First-principles data

rev-vdW-DF2 predicts that orthorhombic CuO2F (C2221) (-1% biaxial strain in the (001) plane) has an atomic volume of 10.6 Å^3/atom.
GGA-PBEsol gives monoclinic Y2PdPb (P21/m) an atomic volume of 24.9 Å^3/atom.
GGA-PBEsol predicts that orthorhombic CuFe8Pt (Cmmm) has an atomic volume of 11.6 Å^3/atom.
GGA-PBEsol predicts that Rh2Ni4In7Sn (Pm) has an atomic volume of 18.6 Å^3/atom.
SG4 predicts that orthorhombic BaAuSn (Pnma) has an atomic volume of 27.3 Å^3/atom.
HSE06 hybrid DFT predicts that monoclinic Ta4Pd3Au (Pm) (+0.5% biaxial strain in the (100) plane) has an atomic volume of 16.8 Å^3/atom.
r2SCAN meta-GGA gives triclinic SrCaPd2CuGe3 (P1) (-1% uniaxial strain along [001]) an atomic volume of 20.1 Å^3/atom.
r2SCAN meta-GGA gives MoPd4Ag (Pmmm) an atomic volume of 15.3 Å^3/atom.
GGA-PBEsol predicts that tetragonal Sc2Pt8P (P4/mmm) has an atomic volume of 15.3 Å^3/atom.
r2SCAN meta-GGA gives rhombohedral Rb5CuAs2 (R-3m) an atomic volume of 34.7 Å^3/atom.
rev-vdW-DF2 gives trigonal AlBiSiS (P3m1) an atomic volume of 26.6 Å^3/atom.
SevenNet-l3i5 (machine-learned potential) gives rhombohedral KInBr3 (R-3) an atomic volume of 37.6 Å^3/atom.
SOGGA11 gives orthorhombic SnGe4Se5 (Immm) (-2% uniaxial strain along [001]) an atomic volume of 21.6 Å^3/atom.
r2SCAN meta-GGA gives Mg3Al2S5Se (R3) an atomic volume of 23.4 Å^3/atom.
r2SCAN meta-GGA predicts that tetragonal MgZrO3 (P4mm) has an atomic volume of 14.1 Å^3/atom.
GGA-PBEsol predicts that trigonal Cd3Mg3S2Se4 (P3m1) (-3% uniaxial strain along [11-20]) has an atomic volume of 25.7 Å^3/atom.